{"compound": "HfNbTiN₃", "space_group": "P312, #149", "method": "DFT-r2SCAN", "density of states within about 0.4 eV of the Fermi energy [states/eV per atom]": 0.514}
{"compound": "Ba₃AlO₅", "space_group": "I4/mcm, #140", "method": "vdW-DF3-opt2", "density of states within about 0.4 eV of the Fermi energy [states/eV per atom]": 0.837}